First-principles data

compound, space group, system, theory, result
Al5Ir6Mn(100) slab, "Cmmm, orthorhombic", "outermost layer Al5Ir6Mn, subsurface Al5Ir6Mn", r²SCAN, outward relaxation of surface Ir atoms relative to the slab center -0.11 Å; outward relaxation of surface Al atoms relative to the slab center 0.09 Å; outward relaxation of surface Mn atoms relative to the slab center 0.18 Å
PtCu3, Pm-3m, "(111) surface, ending in PtCu3 over PtCu3", r²SCAN, outward relaxation of surface Pt atoms relative to the slab center -0.04 Å; outward relaxation of surface Cu atoms relative to the slab center -0.03 Å
NiIr2, Immm, "(011) surface, ending in half a plane of Ni over Ir", r²SCAN, outward relaxation of surface Ni atoms relative to the slab center -0.19 Å
AgPt2Ni(10-11) slab, "R-3m, rhombohedral", "outermost layer half a plane of Ag, subsurface Pt", r²SCAN, outward relaxation of surface Ag atoms relative to the slab center 0.02 Å
C8H8DyNO9(110) slab, "P-1, triclinic", "outermost layer O, subsurface 3 H", r2SCAN+rVV10, outward relaxation of surface O atoms relative to the slab center -0.32 Å
Co3Ca2O8(010) slab, "P-1, triclinic", "outermost layer O, subsurface O and Ca", r2SCAN+U, outward relaxation of surface O atoms relative to the slab center -0.23 Å
K4ThMo4O16, I41/a, "(101) surface, ending in O (out of KO) over K (out of KMo), Mo (out of KMo), 2 O, O, O, K (out of KO) and 2 O", r²SCAN, outward relaxation of surface O atoms relative to the slab center -0.12 Å
In2F3(110) slab, "C2/m, monoclinic", "outermost layer F, subsurface In", r²SCAN, outward relaxation of surface F atoms relative to the slab center -0.17 Å
Ni2CuZn3, P4/mmm, "(101) surface, ending in NiZn over CuZn", r²SCAN, outward relaxation of surface Zn atoms relative to the slab center -0.09 Å; outward relaxation of surface Ni atoms relative to the slab center -0.23 Å
apatite-type La3Ba2Si3O12F(11-21) slab, -, "outermost layer F (out of LaOF), subsurface half a plane of Ba2La4, O, O, 2 O, O, LaO (out of LaOF) and SiO2", r²SCAN, outward relaxation of surface F atoms relative to the slab center -0.14 Å
Hf7ZrO16, P-1, "(100) surface, ending in 2 O over 2 O and HfZrO2", r²SCAN, outward relaxation of surface O atoms relative to the slab center 0.02 Å
GaY3N(111) slab, "Pm-3m, cubic", "outermost layer half a plane of N, subsurface Y3Ga", r²SCAN, outward relaxation of surface N atoms relative to the slab center -0.35 Å